{"formula": "baddeleyite-type HfO2", "case": "tantalum on the hafnium site complexed with carbon on the oxygen site (TaHf–CO), charge -2, spin 1/2, on the O site with 4 Hf at a mean 2.20 Å, about C1 symmetry, nucleus: Hf with 6 O at 2.08 to 2.30 Å and 1 C at 2.15 Å, 3.9 Å from the atom with the most spin", "xc": "DFT-HSE06", "remark": "hardly checked against measurements for such a metal; the isotropic part lacks core polarization", "¹⁷⁷Hf principal hyperfine coupling constant (smallest in magnitude) [MHz]": 9.64, "intermediate-magnitude principal value of the ¹⁷⁷Hf hyperfine tensor [MHz]": 11.2, "¹⁷⁷Hf A-tensor eigenvalue of largest magnitude [MHz]": 13.3}
{"formula": "Si4O5N2 on Si(001)", "case": "added O atom (bonded to 2 Si at 1.59 to 1.78 Å with an angle of 134°; 0.5 Å into the amorphous Si4O5N2 from the interface) at a Si dangling bond (backed by three Si, a model of the Pb1 centre) with added O (charge -1; 0.2 Å into the Si from the interface) in a stack", "xc": "r²SCAN ΔSCF on HSE06 geometries", "remark": "atoms' shifts narrowly missed their lab check; one small model of the interface", "oxygen 1s binding energy minus its average over the interior of the amorphous Si4O5N2 lacking the defect [eV]": -3.12}
{"formula": "hydroxyl-covered (0001) face of alpha-Al2O3 with 15.3 bridged OH groups/nm²", "case": "band of the bend of OH bonded to two Al and Hf (mixed with the bend of OH bonded to two Al; the lower in wavenumber of 2 such; 2 modes per cell) at the reacting site before the step O-H* + (O)2HfCl2* → (O)3HfCl* + HCl (earlier: HfCl4 binds at O-H and loses Cl as HCl, then the grafted group loses Cl as HCl to another O-H), slab model with a cell area of 1.4 nm²", "xc": "DFT-PBEsol", "remark": "not checked against measurements; rough, from few k-points", "infrared band strength per cell, summed over the two in-plane axes [km/mol]": 950}
{"formula": "OH-containing amorphous SiO2 (OH/Si molar ratio 1/6, cell composition Si36O75H6)", "case": "reaction Si-OH + CH3OH → Si-OCH3 + H2O of one molecule with one Si-OH bond, at one 1.61 Å bond picked as typical, with the attacked Si bonded to 4 O, and the leaving O to 1 H and 1 Si at an angle of 127° to the bond, before the molecule comes", "xc": "r²SCAN+rVV10", "remark": "the glass is a bond-switching model", "Bader charge on the attacked Si atom [e]": 3.26, "Bader charge q(O) of the leaving atom [e]": -1.48}
{"formula": "Si2H6* → 2SiH3* step on Si-terminated Mo3Si(110) + 5.9 I/nm²", "case": "periodic surface cell of 1.35 square nanometres", "xc": "RPBE//rev-vdW-DF2", "remark": "not checked against measurements; it may split as it lands; an adsorbed state may be short-lived", "ΔE of reaction with adsorbates at infinite separation [eV]": 1.67}
{"formula": "diffusion of the interstitial B in bulk MnP-type NiSi", "xc": "RPBE", "remark": "not checked against measurements", "activation energy for migration [eV]": 0.79}
{"formula": "amorphous phase of In-Ga-Zn-O with 2:3:1 cation stoichiometry", "case": "O atom (neighbours Ga at 1.82 Å (which has 4 O), Ga at 1.87 Å (4 O), Ga at 2.00 Å (4 O); 2.47 Å from the defect) at an O vacancy holding one H (charge -1; as H on metal; the missing O was bonded to 1 In, 2 Ga and 1 Zn; nearest metals In at 1.6 Å, Ga at 2.0 Å, Ga at 2.1 Å, Zn at 2.7 Å and Ga at 3.5 Å)", "xc": "HSE06 ΔSCF on r²SCAN geometries", "remark": "not checked against measurements; a learned potential made the glass; it may ionize in a larger cell; metals trap two of the electrons, and in HSE06 such forms are almost never as stable as charge +1; without the cell's charged background, about 0.2 eV higher per unit of positive charge", "O 1s XPS binding energy shift vs. the mean over O atoms in the defect-free film [eV]": 0.33}
{"formula": "GeH3-H Ge-H oxidation by H2O2 with NH3, aqueous", "case": "one-step oxidation mechanism, with 3 additional explicit waters, etchant as a preformed complex at 1 M", "xc": "ωB97M-V/C-PCM//B3LYP-D4", "remark": "this method missed its lab check; B3LYP-D4 and ωB97M-V disagree, so the saddle may be misplaced; probably too high, as this functional overestimates saddles with a long O-O bond; ωB97M-V's barriers for Ge and SiGe are far above those from measured etch rates", "free energy of activation ΔG_act (25 °C, max. rise from reactants or any prior minimum) [kJ mol⁻¹]": 179.1, "log10 of the Eyring rate constant per bond (s⁻¹) at 25 °C and 1 M preassociated etchant": -18.6}
{"formula": "NbF5* + H* → NbF4* + HF* step on Si-terminated NbSi2(10-12) bearing a H precoverage of 9.8 atoms per nm²", "case": "periodic surface cell of 1.53 square nanometres", "xc": "harmonic transition-state theory on RPBE//rev-vdW-DF2", "remark": "it may split as it lands; the surface itself rearranges; the layer rearranges into a higher form than its reference, and a lower one may exist; the barrier may be too low, as DFT didn't follow the whole path; DFT didn't follow the whole path; may be too fast, as any rise to the separated fragments isn't counted", "log10 of the site-normalized forward rate constant in s⁻¹ at unit coverages, 200 °C": -9.0, "log10 of the site-normalized forward rate constant in s⁻¹ at unit coverages, 300 °C": -5.1, "log10 of the site-normalized forward rate constant in s⁻¹ at unit coverages, 400 °C": -2.3}
{"formula": "α-quartz SiO2(0001) with 9.7 geminal silanols per nm²", "case": "N atom (in C6H20AlN3; bonded to 2 C and Al) of reacted Al(NMe2)3 (turned into C6H20AlN3 (with H2 from the slab, on O)), coverage 0.70 per nm²", "xc": "r²SCAN on r²SCAN+rVV10 geometries", "remark": "other products may be lower", "atoms-in-molecules (AIM) charge on N in the ground state [e]": -1.52, "final-state partial charge on N from Bader analysis, including the charge of the core hole [e]": -1.31, "number of electrons gained by the adsorbate on core-hole formation from Bader analysis, which overestimates the charge transfer": 0.08}
{"formula": "CH3CH2I adsorbed on Mo(110) precovered with 1.1 PhMe per nm²", "case": "periodic surface cell of 1.75 square nanometres", "xc": "RPBE//rev-vdW-DF2", "remark": "the same calculation in rev-vdW-DF2 missed its lab check on clean surfaces; the clean surface's cell may differ in width", "shift in adsorption energy vs. the clean surface (positive if weaker) [eV]": 0.15}
{"formula": "WC", "sg": "P-6m2", "case": "solute Ta atoms, rich limits from the elemental reference phases or the onset of spontaneous vacancy formation, neglecting secondary compound phases", "xc": "RPBE on r²SCAN geometries", "remark": "not checked against measurements; this route is in doubt", "equilibrium interstitial diffusion activation energy Q in the W-rich limit, measured from its lowest-energy site [eV]": 14.74, "equilibrium interstitial diffusion activation energy Q in the C-rich limit, measured from its lowest-energy site [eV]": 15.15}
{"formula": "cubic Y2O3", "sg": "Ia-3", "case": "F on O's site next to F on O's site, charge -1, spin 1/2, about C1 symmetry, nucleus: Y with 6 O at 2.25 to 2.37 Å, 3.65 Å from the atom with the most spin", "xc": "r²SCAN on HSE06 geometries", "remark": "hardly checked against measurements for such a metal; the orbital term is left out, and may be large; the isotropic part lacks core polarization", "isotropic HFCC of ⁸⁹Y [MHz]": -15.4, "anisotropic ⁸⁹Y hyperfine parameter b (A∥ = a + 2b) [MHz]": -3.21}
{"formula": "4H-SiC", "sg": "P63mc", "case": "F on C's site next to Sc on Si's site, 4H polytype, charge -1, spin 1/2, on the hexagonal site of Si and the quasi-cubic site of C, about Cs symmetry, nucleus: C with 4 Si at 1.84 to 1.90 Å, 3.55 Å from the atom with the most spin, mean of 2 alike", "xc": "r²SCAN on HSE06 geometries", "atomic spin population (Voronoi partitioning) [electrons]": 0.023}
{"formula": "GaAs", "case": "tungsten interstitial (W_{i}), charge +2, spin 1, about C3v symmetry, nucleus: As with 4 Ga at 2.38 to 2.47 Å, 5.07 Å from the atom with the most spin, mean of 3 alike", "xc": "DD-PBE0 on HSE06 geometries", "arsenic-75 quadrupolar coupling constant C_Q [MHz]": 59.6, "atomic spin population (Voronoi partitioning) [electrons]": 0.020}
{"formula": "the aqueous oxidation of the Si-P bond of SiH2(OH)-PH2 (a cluster model of phosphorus-doped silicon) by H2SO5", "case": "3 further explicit waters, etchant at 1 mol/L, its parts already together, multistep oxidation", "xc": "PBE0-D3(BJ)/SMD//B3LYP-D4", "remark": "this method missed its lab check; the change with temperature is unreliable; B3LYP-D4 and ωB97M-V disagree, so the saddle may be misplaced", "log10 of the Eyring rate constant per bond (s⁻¹) at 80 °C and 1 M preassociated etchant": 1.8, "log10 of the Eyring rate constant per bond (s⁻¹) at 130 °C and 1 M preassociated etchant": 2.1}
{"formula": "CdSe", "sg": "F-43m", "case": "(100) surface plane, slab thickness 18.4 Å, surface cell 1×1, ions relaxed, plane spacing d = 1.53 Å at the cut, as-cut terminations Se and Cd, Se side, Se atom nearest the vacuum", "xc": "DFT-r2SCAN", "remark": "may depend on the slab's thickness", "vertical shift from the bulk lattice site (positive towards the vacuum) [Å]": 0.01, "lateral atomic relaxation from the bulk-truncated position [Å]": 0.00, "Bader effective charge Q [e]": -0.42, "shortest Se-Cd interatomic distance [Å]": 2.627, "on-site magnetic moment m [Bohr magnetons]": 0.48}
{"formula": "clean Ge(100)-p(2×2) with buckled dimers", "case": "adsorbed product of the step NH3 → NH2* + H* (NH3 dissociates at a bond to H), θ = 0.78 nm⁻²", "xc": "r²SCAN on r²SCAN+rVV10 geometries", "remark": "the product may have lower forms", "adsorption-induced vacuum level shift ΔE_vac (relative to the surface without adsorbate) [eV]": -0.23}
{"formula": "monoclinic Ga2O3", "case": "vacant gallium site complexed with titanium on the gallium site (VGa–TiGa), charge +1, spin 1/2, on the Ga site with 4 O at a mean 1.84 Å and the Ga site with 4 O at a mean 1.84 Å, about C2 symmetry, nucleus: Ga with 4 O at 1.82 to 1.87 Å, 3.53 Å from the atom with the most spin, mean of 2 alike", "xc": "r²SCAN on HSE06 geometries", "remark": "the ground state is unsure; may be spin-contaminated; the isotropic part lacks core polarization; in a test radical the isotropic part was over 25% off the all-electron value", "⁶⁹Ga isotropic hyperfine coupling [MHz]": 53.4, "dipolar hyperfine coupling T(⁶⁹Ga) (A∥ = A_iso + 2T) [MHz]": -1.41}
{"formula": "shorted SrRuO3(001)/PbTiO3(001)/SrRuO3(001) MFM stack (tetragonal P4mm ferroelectric, RuO2 electrode termination)", "case": "PbO-terminated film of 17 cation planes between cubic perovskite SrRuO3 electrodes strained to fit it, abrupt single-domain, a full Ca layer substituting the film's top terminal cations, P pointing toward the bottom electrode, counting from the top interface", "xc": "r²SCAN+rVV10", "remark": "not checked against measurements", "LDOS at E_F (cation plane 1) [per eV per cation]": 0.015, "LDOS at E_F (cation plane 2) [per eV per cation]": 0.017, "LDOS at E_F (cation plane 3) [per eV per cation]": 0.0027, "LDOS at E_F (cation plane 4) [per eV per cation]": 0.00039, "LDOS at E_F (cation plane 5) [per eV per cation]": 8.3e-05, "LDOS at E_F (cation plane 6) [per eV per cation]": 1.4e-05}
{"formula": "N_O centre near the interface of Al2O3-capped Al0.25Ga0.75N(0001)", "case": "4.5 Å from the N-face Al0.25Ga0.75N (000-1) interface (interface 2) into the amorphous Al2O3, bonded to 3 Al", "xc": "TASK", "remark": "one site in one model; the same calculation in HSE06 missed its lab check", "(+1/0) charge transition level above the VBM of Al0.25Ga0.75N [eV]": 0.83, "(0/-1) charge transition level above the VBM of Al0.25Ga0.75N [eV]": 1.32}
{"formula": "β-Si3N4(0001) with 6.0 surface NH2 and 6.0 surface NH species per square nanometre", "case": "reaction CoCp(CO)2 → Co(C5H5)(CO)* + CO (neutral ligand's displacement), 1.50 nm² simulation cell", "xc": "transition-state theory on rev-vdW-DF2//r²SCAN+rVV10", "remark": "not checked against measurements; a spin crossing wasn't calculated; its electronic state is in doubt", "log10 of the rate coefficient in s⁻¹ for crossing the barrier out of the adsorbed state at 300 °C": -0.4, "log10 of the rate coefficient in s⁻¹ for crossing the barrier out of the adsorbed state at 400 °C": 1.5}
{"formula": "clean (111) surface of copper", "case": "surface Cu atom (bonded to 9 Cu, and to C of the adsorbate; 0.1 Å above the adsorbate-free surface's top heavy atom; one of 3 alike) beside the adsorbed product of the step W(CO)6 → W(CO)5* + CO*, θ = 1.14 nm⁻²", "xc": "RPBE ΔSCF on r²SCAN+rVV10 geometries", "remark": "its lab check passed, but had no case like this; the product may have lower forms", "Cu 2p3/2 core-level binding energy (CLBE, Fermi-level reference, aligned to one measured peak) [eV]": 933.00, "E_B(Cu 2p3/2) − E_B(substrate Cu 2p3/2) [eV]": 0.19}
{"formula": "MgO", "case": "hydrogen interstitial complexed with gallium on the magnesium site (H_{i}–Ga_{Mg}), ground-state structure at each charge state q", "xc": "DFT-r2SCAN", "remark": "not checked against measurements", "transition level (0/2−) above E_v [eV]": 5.46, "pressure coefficient of the (0/-2) charge transition level with respect to the valence band edge [meV/GPa]": 44, "pressure derivative of the (0/-2) level depth below the conduction-band minimum [meV/GPa]": 18}
{"formula": "F2 adsorbed on bare rutile TiO2(110)", "case": "coverage 0.87 per nm², intact", "xc": "r²SCAN+rVV10", "remark": "at best metastable, as a reacted form is lower in r2SCAN+rVV10", "sum of the net atomic Bader charges over the adsorbate [e]": -0.10, "change in vacuum level on adsorption [eV]": -0.02}
{"formula": "a-GaZnO (Ga:Zn = 5:1)", "case": "O atom (bonded to 3 Ga; 3.35 Å from the defect) at an O vacancy holding one H (charge +1; as H on metal; the missing O was bonded to 2 Ga and 1 Zn; nearest metals Ga at 2.0 Å, Ga at 2.0 Å, Zn at 2.6 Å, Ga at 3.1 Å and Ga at 3.3 Å)", "xc": "DFT-r2SCAN", "remark": "such values missed their lab check; a learned potential made the glass", "C_Q (e²qQ/h) of ¹⁷O [MHz]": 5.04, "quadrupolar asymmetry": 0.81}
{"formula": "H loss from adsorbed CH3CH2OH to give CH3CH2O* and H* on Ir(111) after preadsorption of 1.9 C5H5 per nm²", "case": "periodic surface cell of 1.61 square nanometres", "xc": "rev-vdW-DF2", "remark": "not checked against measurements; the layer has a lower arrangement that the search missed", "ΔE of reaction with adsorbates at infinite separation [eV]": 0.03}
{"formula": "amorphous phase of In-Ga-Zn-O with 1:1:2 cation stoichiometry", "case": "Zn atom (neighbours O at 1.95, 2.00 and 2.00 Å; H at 1.68 Å; nearest metal In at 3.03 Å; 1.68 Å from the defect) at an O vacancy holding two H (charge 0; as two H on metals; the missing O was bonded to 2 In and 2 Zn; nearest metals Zn at 1.8 Å, In at 2.2 Å, In at 2.4 Å, Zn at 2.6 Å and Ga at 3.3 Å)", "xc": "LAK ΔSCF on r²SCAN geometries", "remark": "not checked against measurements; a learned potential made the glass", "Zn 2p XPS binding energy shift vs. the mean over Zn atoms in the defect-free film [eV]": 0.21}
{"formula": "bare cubic TaN(100), distorted", "case": "Cl atom (bonded to Ta of the surface; one of 2 alike) of reacted GeCl4 (split into Cl2Ge (on Ta) and 2 × Cl (on Ta)), coverage 0.65 per nm²", "xc": "r²SCAN+rVV10", "remark": "the thin slab distorts; the surface is metastable, as it has a lower form; other products may be lower", "Cl–Ta bond length to the surface [Å]": 2.39, "vertical position with respect to the top non-H surface atom prior to adsorption [Å]": 1.8}
{"formula": "bare TiN(100)", "case": "ordered monolayer of the phosphonic acid C18H39O3P (R-PO(OH)2 → RPO3H* + ½ H2, R = octadecyl), 3.74 molecules per nm², 1 per cell", "xc": "optB88-vdW on rev-vdW-DF2 geometries", "remark": "this kind of calculation missed its lab check; such changes were mostly too negative; noisy by about 0.05 eV", "change in work function after coating (Δφ) [eV]": 0.41}
{"formula": "amorphous Ga-Zn oxide (Ga:Zn = 1:1)", "case": "O atom (bonded to 1 Ga and 2 Zn at 1.81 to 2.00 Å), defect-free, quenched sample 6", "xc": "HSE06 on r²SCAN geometries", "remark": "such values missed their lab check; a learned potential made the glass", "C_Q (e²qQ/h) of ¹⁷O [MHz]": -2.80}
{"formula": "the reaction Ni(CO)3* → Ni(CO)2* + CO* on Al-terminated Ni2Al3(10-11)", "xc": "harmonic transition-state theory on optB88-vdW//rev-vdW-DF2", "remark": "the same calculation in rev-vdW-DF2 missed its lab check on barriers; a bond is so stretched that an adsorbate may be little more than its pieces", "log₁₀ of the forward rate constant k_f (s⁻¹) at 200 °C": 10.1, "log₁₀ of the forward rate constant k_f (s⁻¹) at 300 °C": 10.6, "log₁₀ of the forward rate constant k_f (s⁻¹) at 400 °C": 10.9}